Calculated properties

Calculations on negative charge carriers (e⁻) in C8H4K2O4 (space group P21/c, #14) with r²SCAN + SOC (remark: The electrons are so heavy that they may hop rather than move in bands, which the calculation assumes) yield a peak relaxation-time-normalized power factor at 300 K of 4.0 ×10¹⁰ W/(m K² s). With r²SCAN, we obtain for CdCu2Se3SiTe (space group Cm, #8) a polaronic hole mass of 0.66 m₀. Calculations on Ga3IrRu2 (space group P4/mmm, #123) with r²SCAN yield an absolute value of the nuclear quadrupole coupling constant of iridium of 96.8 MHz and a highest Ir NQR frequency of 48.4 MHz. Calculations on CrV2O6 (space group P42/mnm) with r²SCAN yield a quadratic spin-wave dispersion coefficient of 313 meV Å² and an exchange stiffness constant of 5.7 pJ/m. With r²SCAN with HSE06 band edges, we obtain for a Nb-site vacancy in N3NbSr2 (space group C2/c, #15) (remark: further charges may be stable) a no. of unpaired e⁻ (charge -1) of 2 and a no. of unpaired e⁻ (charge -3) of 2. Calculations on a Nb atom occupying a Ti lattice site in CaO6TeTi (space group P312, #149) (optimal growth conditions for forming the defect) with r²SCAN with HSE06 band edges yield a formation energy at the VBM for charge state +1 of -2.14 eV and a formation energy at the VBM for charge state -1 of 5.15 eV. Calculations on Ca5Pt2In (space group I4/mcm) with r²SCAN yield an electric field gradient (EFG) Vzz at platinum nuclei of -18.2 ×10²¹ V/m² and a η of the EFG at Pt of 0.11. With r²SCAN, we obtain for AsCrZr (space group P-62m, #189) a paramagnetic Curie temperature θp of 294 K. Calculations on a N-on-B antisite in BCaN3Sr2 (space group P4/mmm, #123) with r²SCAN with HSE06 band edges (remark: further charges may be stable) yield a (−/2−) double acceptor level above the valence band of 1.65 eV and a (−/2−) double acceptor level below the conduction band of 0.05 eV. With r²SCAN, we obtain for Mg2OSe (space group Pmmn, #59) a polaronic hole mass of 2.2 m₀. Calculations on Cu3F8Na (space group C2/m, #12) with r²SCAN yield a distance between the nearest copper and fluorine atoms of 1.91 Å and a distance between the nearest sodium and fluorine atoms of 2.23 Å. With HSE06, we obtain for Ra3GaO5 (space group I4/mcm) a theoretical band gap Eg of 0.53 eV.